Simulation summary

compound  symmetry  functional  remark  Rb2HfCl6–Rb2HfI6 mixing energy (Fm-3m endmembers as reference) [meV per atom]
orthorhombic Rb2HfI3Cl3  Fmm2  DFT-PBE  doubtful: the cell and its end members may not have kept one structure  8.809